DFT results

monoclinic BaCoN₃ (space group C2/m, No. 12), (010) slab, BaCoN₃-terminated, with BaCoN₃ beneath, from the bulk band edges by HSE06 hybrid DFT => ionization potential 3.2 eV